Simulation summary

4H-SiC (space group P63mc), gold replacing carbon (Au_C), lattice site of multiplicity 2 and Wyckoff letter b, bonded to 4 Si, bond lengths averaging 1.88 Å | G0W0 from r2SCAN + r2SCAN relaxation energies (remark: spin-orbit coupling matters here, and is left out; less sure for a partly filled d or f shell; an unsure finite-size correction; the host's gap may be too narrow; not converged with the cell's size; not checked against measurements) | transition level above valence band (+3/+2) 1.17 eV
zinc-blende SiGe (space group F-43m), silicon vacancy (V_Si), chemically ordered alloy, total spin moment of 3 μ_B in the -1 charge state and 2 μ_B in the -2 charge state | hybrid DFT (HSE06) (remark: the spin is unsure) | transition level above valence band (-1/-2) 0.84 eV | transition level below conduction band (-1/-2) 0.25 eV